When the (101) surface plane of SrV3O8 (space group C2/m) (top layer 2 O, then 2 O and V, from the bulk band edges) is calculated with r²SCAN+U, the IP is 6.48 eV.
We ran HSE06 hybrid DFT on the (001) surface of AgVOF4 (space group P21/c) (ending in F over O, from the bulk band edges) and found that its IP is 8.36 eV.
We ran r2SCAN meta-GGA on the (010) surface of BaSr3O4 (space group Cmmm) (ending in Sr2O2 over BaSrO2, from the bulk band edges) and found that its IP is 3.89 eV.
We ran r2SCAN meta-GGA on the (130) surface plane of LiO3 (space group Imm2) (top layer O, then LiO, from the bulk band edges) and found that its IP is 6.97 eV.
We ran r²SCAN+rVV10 on the (100) surface plane of rocksalt CaTe (top layer CaTe, then CaTe, from the bulk band edges) and found that its IP is 4.83 eV.
When the (101) surface of La3Gd5O12 (space group I212121) (ending in O over GdO, La2O2, GdO, O and LaO2, from the bulk band edges) is calculated with HSE06 hybrid DFT, the IP is 5.32 eV.
We ran r2SCAN meta-GGA on the (101) surface plane of Hf2Pd2InSb (space group I-42d) (top layer Pd, then HfSb, from the bulk band edges) and found that its IP is 4.17 eV.
When the (001) surface of BaCaSiS4 (space group P21/m) (ending in Ba over S, from the bulk band edges) is calculated with r²SCAN+rVV10, the IP is 3.67 eV.
We ran r²SCAN+U on the (111) surface of K2MnF6 (space group Fm-3m) (ending in K over 3 F, from the bulk band edges) and found that its IP is 8.31 eV.
When the (210) surface plane of ordered Mg0.75Hg0.25S (space group P-43m) (top layer half a plane of Mg, then S, from the bulk band edges) is calculated with r2SCAN meta-GGA, the IP is 6.43 eV.
When the (100) surface of MnV4Se8 (space group F-43m) (ending in 2 Se over 2 Se and 2 V, from the bulk band edges) is calculated with HSE06 hybrid DFT, the IP is 5.92 eV.
When the (10-12) surface of CdZnSeS (space group P3m1) (ending in half a plane of S over Zn, from the bulk band edges) is calculated with r2SCAN meta-GGA, the IP is 6.63 eV.